Simulation summary

An O(S) center in 1T-S2Ta (25% O doping) was studied in r2SCAN+D3(BJ), where its a-axis lattice constant equals 3.279 Å, its c-axis lattice parameter equals 5.616 Å, its average distance from the dopant site to its 3 nearest neighbors equals 2.115 Å and its lattice volume change on a per-atom basis equals -9.761 %.

The (10-10) surface of Ti2RuAl3 (space group P63/mmc) (4.4 Å film) was studied in HISS+SOC, where its calculated band-gap energy equals 0.00 eV.

Within hybrid DFT (HSE06), a (100)-oriented slab of Mo6Ta2W (film thickness ~12 Å, plane indexed on the ordered lattice, Ti replacing the outermost Mo atoms) is found to have a near-Fermi-level density of states (DOS, window half-width ≈ 0.2 eV) of 0.527 states/eV per atom.

Within hybrid DFT (HSE06), cubic KNaRbSb (space group F-43m) is found to have an E_form of -0.45 eV per atom.

Rh substituting for Be in zinc-blende BeSe (space group F-43m) (1 in 27) was studied in DFT (PBEsol), where its total spin magnetic moment of the cell equals 3 μ_B and its highest spin magnetic moment among all atomic sites equals 1.393 μ_B.

Within r2SCAN+D3(BJ)+SOC, the tetragonal AgY5 (110) surface (space group P4/mmm) (10.0 Å thin film) is found to have a near-Fermi-level density of states (DOS, window half-width ≈ 0.2 eV) of 1.674 states/eV per atom.

the cubic CaF6Zr (001) surface (12.8 Å thin film) was studied in N12 (remark: doubtful: it includes the strain energy of another functional's geometry), where its surface energy per unit area equals 0.29 J/m2.

trigonal CInNSi (space group P3m1) was studied in DFT (r2SCAN), where its bulk modulus equals 176 GPa.